When a boron-for-nitrogen substitution (B_{N}) in SiN2 (space group Pa-3) (site fraction 1/16) is calculated with AM05 (remark: doubtful: the moment doesn't fit the electron count, so bands are partly filled on this k-mesh), the net spin moment of the cell is 1.836 μB and the largest spin moment on one atom is 0.206 μB.
When a neutral vacancy on the gallium sublattice (v_{Ga}) (next to 4 Ga, 6 Ti and 2 V) in Ga6VTi5 (space group Immm) (supercell size: 36 atoms) is calculated with r2SCAN+SOC, the density of states within about 0.4 eV of the Fermi level is 0.661 states/eV per atom.